Ti<sub>2</sub>VO<sub>4</sub> (space group C2/m), temperature: 300 | Boltzmann equation in the hybrid HSE06 (remark: without scattering by spins) | mean lattice thermal conductivity at 300 K by the Boltzmann equation in HSE06: 18.17 W/(m K) | lattice thermal conductivity in HSE06 at 300 K in the worst direction: 12.83 W/(m K) | ratio of the lattice thermal conductivity in HSE06 at 300 K in the best direction to that in the worst: 1.72
Ti(CO<sub>3</sub>)<sub>2</sub> (space group Pa-3) | HSE | magnetic moment: 0.00 μB per atom
NiAs-type NiTe | r²SCAN+rVV10 | spin polarisation of the current, negative for the minority spin: 0.00 % | root-mean-square Fermi velocity: 5.48 10⁵ m/s | lowest plasma frequency of any direction: 5.28 eV | resistivity times mean free path: 9.1 10⁻¹⁶ Ω m² | resistivity times mean free path, along the best axis: 6.9 10⁻¹⁶ Ω m² | resistivity times mean free path, along the worst axis: 10.8 10⁻¹⁶ Ω m²
LaMg2Ga4 (space group Immm) | r²SCAN | bulk modulus: 61 GPa